First-principles data

formula; symmetry; system; method; result
NaInO2; R-3m; -; HSE06 hybrid DFT; formation energy -1.68 eV atom⁻¹
Sc2Pt3Si2; Pbam; wavelength: 633, thickness: 10; r²SCAN, from the optical spectrum; Drude plasma frequency 1.92 eV
CsTlO2; R-3m; -; r2SCAN meta-GGA; average volume per atom 18.3 A^3/atom
ordered Mg0.4Zn0.6Se0.2S0.8; #119; -; r2SCAN meta-GGA; "calculated density 3.51 g/cc; energy relative to competing phases 41 meV per atom; cohesion energy 3.41 eV atom⁻¹"
Li2MgSiS4; Pmn21; -; r2SCAN meta-GGA; average volume per atom 20.1 A^3/atom
CeCoSi2; #63; -; r2SCAN meta-GGA; average volume per atom 16.6 A^3/atom
AgK2S4Ta; #70; -; DD-r²SCANH with spin-orbit coupling; energy by which the lowest direct gap exceeds the band gap with the DD-r2SCANH functional 0.00 eV
Cu2RbTaTe4; #40; -; DD-r²SCANH with spin-orbit coupling; calculated VBM–CBM gap 1.99 eV
trigonal F6GeRb2; -; gap: HSE06, wavelength: 589, thickness: 500; r2SCAN meta-GGA; calculated Kane energy at the minimum direct band gap 0.00 eV
FeNb4Si; #124; -; r2SCAN meta-GGA; "calculated density 7.79 g/cc; energy relative to competing phases 79 meV per atom; cohesion energy 6.10 eV atom⁻¹; D(E_F) 0.91 per eV per atom"
Cu2MgS4Sn; #31; temperature: 300, bands: hse06, carriers: holes, doping: 19; AMSET (r²SCAN's bands fitted to HSE06's, with spin-orbit coupling); "Seebeck coefficient calculated with AMSET at room temperature and a hole concentration of 10¹⁹ cm⁻³ 373 μV K⁻¹; peak thermoelectric power factor (PF) for holes calculated with AMSET at room temperature 28.1 μW/(cm K²); ZT_max (p-type, T = 300 K, κ_ph assumed) 0.43"
antiperovskite Ce3NSn; -; -; r2SCAN meta-GGA; formation energy -1.12 eV atom⁻¹
Th2CN; R-3m; -; anisotropic Eliashberg theory in PBEsol; superconducting critical temperature T_c (anisotropic Migdal–Eliashberg) 2.7 K
BiCa2I; #166; -; r2SCAN meta-GGA; electronic dielectric constant 6.62
BiCa2Cl; #166; -; r²SCAN+rVV10; calculated VBM–CBM gap 0.83 eV
TiNBr; R-3m; -; r²SCAN+D4; "electron DOS mass 3.86 m_0; minimum energy separation to the next conduction band for states near the CBM 0.85 eV; electron effective mass in the lightest direction 0.84 m_0; energy separation to the next conduction band at the CBM 0.87 eV; hole density-of-states effective mass 1.77 m_0; closest approach in energy of the top valence band to the next lower band around the VBM 0.33 eV"